formula	case	theory	remark	net spin on the atom (in its Voronoi cell) [electrons]
diamond cubic Si	substitutional Sn atom paired with a substitutional Au atom (Sn_Si–Au_Si), charge +1, spin 1, about C3v symmetry, nucleus: Si with 4 Si at 2.36 to 2.37 Å, 5.73 Å from the atom with the most spin, mean of 3 alike	PBEsol on HSE06 geometries	the ground state is unsure	0.022